Calculations on Ba₂SrH₃O₃Br₃ [R3, #146] (uniaxially strained by -1% along [112̄0]) with PBEsol yield an energy relative to the unstrained cell of 0.230 meV/atom and a uniaxial stress, positive in tension of -0.356 GPa.
Calculations on K2CaCl4 [C2/m] (+2% biaxial strain in the (010) plane, other dimensions held) with PBEsol yield an energy relative to the unstrained cell of 2.892 meV/atom and a mean in-plane stress, positive in tension of 0.772 GPa.
With r2SCAN, we obtain for NaLiCdO₂ [P3m1, #156] (biaxially strained by +1.5% in the (112̄0) plane) an energy relative to the unstrained cell of 2.158 meV/atom and a mean in-plane stress, positive in tension of 1.835 GPa.
With BLYP, we obtain for RbCdSbBr₃Cl₃ [P1, #1] (uniaxially strained by -1.6% along [100]) an energy relative to the unstrained cell of 0.526 meV/atom and a uniaxial stress, positive in tension of -0.231 GPa.